Computed values

DFT (r2SCAN) predicts that CdB₂TiO₆ (R3̄) has an electron effective mass m* of 2.35 mₑ.
DFT (PBEsol) predicts that Cu2GaBTe3Se (P1) has an electron effective mass m* of 0.20 mₑ.